Simulation summary

According to GGA-PBEsol, the (110) surface of Ru4Ni (Immm) (8.6 Å film) has a surface energy of 2.74 J/m2.